DFT results

| crystal | case | theory | remark | result |
|---|---|---|---|---|
| bare (110) face of tungsten | reaction Hf(NMe2)4 → Hf(NMe2)3* + NMe2* (Hf(NMe2)4 = tetrakis(dimethylamido)hafnium) at a full inhibitor layer of butanethiol (bound by BuSH → C4H9S* + ½ H2; 6.1 per nm²), less one molecule per cell,, 1.48 nm² of surface per supercell | rev-vdW-DF2//r2SCAN+rVV10 | not checked against measurements; from a constrained structure, not a true saddle; the reference layer relaxed to a lower form | energy of the transition state with respect to the separated reactants 5.12 eV; E$_a$ from the adsorbed state 5.69 eV; increase in TS energy caused by the inhibitor, relative to the uninhibited surface, each at its best site 8.13 eV |
| amorphous HfO$_2$ surface bearing 6.7 OH groups per nm² | reaction O-H* + Hf(NMe2)4 → O-Hf(NMe2)3* + HNMe2 (Hf(NMe2)4 = tetrakis(dimethylamido)hafnium) at a full inhibitor layer of (3-aminopropyl)triethoxysilane (bound by APTES + H* → SiC7H18NO2* + C2H6O; 1.7 per nm²), less one molecule per cell,, 1.19 nm² of surface per supercell | HSE06-D3(BJ)//r2SCAN+rVV10 | not checked against measurements; one patch of a glass that a learned potential made; the reference layer relaxed to a lower form | energy of the transition state with respect to the separated reactants -1.13 eV; E$_a$ from the adsorbed state 0.38 eV; increase in TS energy caused by the inhibitor, relative to the uninhibited surface, each at its best site 0.92 eV; ΔE$_r$ for forming the adsorbed products from the non-interacting reactants -2.04 eV; energy of the separated products relative to the separated reactants -1.57 eV |
| Mo(110)-(2×1)-O (0.5 ML, threefold hollow sites) | reaction Ru(tmm)(CO)3 → C7H5O3Ru* + H* (by C-H scission, on the surface's metal atoms; Ru(tmm)(CO)3 = tricarbonyl(trimethylenemethane)ruthenium), 1.12 nm² of surface per supercell | optB88-vdW//r2SCAN+rVV10 | r2SCAN+rVV10 missed its lab check on barriers; the saddle may be that of another motion | energy of the transition state with respect to the separated reactants 0.09 eV |
| bare (0001) face of ruthenium | reaction Ru(tmm)(CO)3 → C7H5O3Ru* + H* (by C-H scission; Ru(tmm)(CO)3 = tricarbonyl(trimethylenemethane)ruthenium) at a full inhibitor layer of 1,3-diisopropylimidazol-2-ylidene (bound by IiPr → C9H15N2* + ½ H2; 1.9 per nm²), 1.57 nm² of surface per supercell | rev-vdW-DF2//r2SCAN+rVV10 | not checked against measurements; the inhibitors move aside, over an unknown barrier | energy of the transition state with respect to the separated reactants 0.66 eV; E$_a$ from the adsorbed state 1.04 eV; increase in TS energy caused by the inhibitor, relative to the uninhibited surface, each at its best site 3.70 eV; ΔE$_r$ for forming the adsorbed products from the non-interacting reactants 0.02 eV |